Y6N3S2O (C2/m) was studied in r²SCAN, where its lowest optical phonon frequency at Γ (imaginary shown as negative) equals 115.4 cm-1.
Hf3TaN3 (No. 160) was studied in GGA-PBEsol, where its lowest optical phonon frequency at Γ (imaginary shown as negative) equals 59.36 cm-1.
K3RbBeAs2 (R3m) was studied in r²SCAN, where its lowest optical phonon frequency at Γ (imaginary shown as negative) equals 40.29 cm-1, its mean clamped-ion dielectric constant equals 4.220 and its directionally averaged long-wavelength refractive index equals 2.054.
Within MACE-MPA-0 (machine-learned potential), Zr4AgSnC2 (P-6m2) is found to have a lowest optical phonon frequency at Γ (imaginary shown as negative) of 56.36 cm-1.
Within r²SCAN, ordered Mg0.2Zn0.8O (No. 12) is found to have a lowest optical phonon frequency at Γ (imaginary shown as negative) of 126.9 cm-1, a directionally averaged lattice thermal conductivity κL at room temperature of 8.142 W/m·K and an isotopically pure lattice thermal conductivity κ_pure at room temperature, averaged over x, y and z of 8.217 W/m·K.
Within MACE-MPA-0 (machine-learned potential), ScHf2N2 (No. 71) is found to have a lowest optical phonon frequency at Γ (imaginary shown as negative) of 129.0 cm-1.
LaScNb2O8 (No. 82) was studied in GGA-PBEsol, where its lowest optical phonon frequency at Γ (imaginary shown as negative) equals 83.80 cm-1, its mean clamped-ion dielectric constant equals 5.282, its directionally averaged long-wavelength refractive index equals 2.298 and its signed birefringence (nε − nω) equals -0.080.
Within r²SCAN, ScSn (No. 63) is found to have a lowest optical phonon frequency at Γ (imaginary shown as negative) of 72.03 cm-1.
SrCa2P2 (No. 164) was studied in PET-OMAD-S+D3(BJ) (machine-learned potential), where its lowest optical phonon frequency at Γ (imaginary shown as negative) equals 125.0 cm-1, its directionally averaged lattice thermal conductivity κL at room temperature equals 4.463 W/m·K, its κ_lat ⊥ c at room temperature equals 4.457 W/m·K, its lattice thermal conductivity in the c direction at room temperature equals 4.474 W/m·K and its isotopically pure lattice thermal conductivity κ_pure at room temperature, averaged over x, y and z equals 4.483 W/m·K.
ordered Ga0.4Al0.6N (No. 44) (P = 15 GPa) was studied in r²SCAN, where its lowest optical phonon frequency at Γ (imaginary shown as negative) equals 133.3 cm-1, its directionally averaged lattice thermal conductivity κL at room temperature equals 143.3 W/m·K and its isotopically pure lattice thermal conductivity κ_pure at room temperature, averaged over x, y and z equals 153.8 W/m·K.
Within GGA-PBEsol, NaH3N3C3O3Cl (No. 160) (-1.5% equibiaxial strain in (0001)) is found to have a lowest optical phonon frequency at Γ (imaginary shown as negative) of 42.78 cm-1, a mean clamped-ion dielectric constant of 2.356, a directionally averaged long-wavelength refractive index of 1.535 and a signed birefringence (nε − nω) of -0.257.
CuBiS2 (R-3m) was studied in r²SCAN+D4, where its lowest optical phonon frequency at Γ (imaginary shown as negative) equals 47.76 cm-1, its mean clamped-ion dielectric constant equals 8.555 and its directionally averaged long-wavelength refractive index equals 2.925.